Simulation summary

We ran r²SCAN on PdAuIn intermetallic [I4mm, no. 107] (uniaxial strain ε = -1.5% along [001]) and found that its mean transverse strain is 0.742 %.
We ran SevenNet-l3i5 (machine-learned potential) on CaGaPb intermetallic [P63/mmc, no. 194] and found that its shear modulus (Hill average) is 9.77 GPa, its Young's modulus (Hill average) is 27.03 GPa, its elastic constant C11 is 57.38 GPa, its elastic constant C12 is 42.90 GPa, its elastic constant C13 is 30.55 GPa and its elastic constant C33 is 39.83 GPa.